Calculated properties

Calculations on monoclinic Y2O3 (space group C2/m) with HSEsol yield a theoretical largest eigenvalue gap in the neighborhood of the Fermi level of 5.489 eV and a theoretical occupied-unoccupied gap of 5.489 eV. Measurements on Y2O3 (Ia-3) find a band gap of 5.6 eV (approximate value).
With r2SCAN+D3(BJ), we obtain for the (11-20) surface of CaSiGe (space group R3m) (7.8 Å film) an electronic DOS in a window of about ±0.2 eV centered on the Fermi energy of 0.369 states/eV per atom.
Calculations on the (0 0 1) face of AgP2 (silver diphosphide) (space group P2_1/c) (14.2 Å thick layer) with LAK yield an IP of 5.37 eV.
With PBE, we obtain for a SnZnHf4(0 1 0) slab (space group C2/m) (3.6 Å thick layer) a theoretical band gap of 0.00 eV.